DFT results

Tl2BaSe4 [No. 66] was studied in rev-vdW-DF2, where its bulk modulus B_0 equals 26 GPa.
Sr2SiO4 [No. 11] was studied in HSE06, where its bulk modulus B_0 equals 65 GPa.
SbN2F5 [No. 71] was studied in HSE06+D3(BJ), where its bulk modulus B_0 equals 14 GPa.
VCs3O2S2 [No. 44] was studied in PET-OMat-S (machine-learned potential), where its bulk modulus B_0 equals 11 GPa.
Within GGA-PBEsol, AgRbTe [No. 194] is found to have a bulk modulus B_0 of 27 GPa.
Within PET-OMat-S (machine-learned potential), ZnAg2SiS2Se2 [No. 42] is found to have a bulk modulus B_0 of 56 GPa.
Within LDA, Hf3Sb [No. 221] is found to have a bulk modulus B_0 of 134 GPa.
ZnPt2Sc [No. 139] was studied in GGA-PBEsol, where its bulk modulus B_0 equals 179 GPa.
Within GGA-PBEsol, Nb3HfO6 [No. 148] is found to have a bulk modulus B_0 of 147 GPa.
Within GGA-PBEsol, Pb2Cs2O3 [No. 166] is found to have a bulk modulus B_0 of 22 GPa.
AlZnTi2 [No. 123] was studied in SevenNet-0 (machine-learned potential), where its bulk modulus B_0 equals 129 GPa.
Within PET-OMat-S (machine-learned potential), CoWMo6 [C2/m] (remark: not the ground state) is found to have a bulk modulus B_0 of 233 GPa.
Cd5S4Te [No. 160] was studied in PET-MAD-S 1.6 (machine-learned potential), where its bulk modulus B_0 equals 55 GPa.
Within GGA-PBEsol, Zn3Ta2O8 [Cmce] is found to have a bulk modulus B_0 of 113 GPa.
AgPdHfSi2 [No. 119] was studied in GGA-PBEsol, where its bulk modulus B_0 equals 163 GPa.
ZnIrSr [No. 74] was studied in GGA-PBEsol, where its bulk modulus B_0 equals 98 GPa.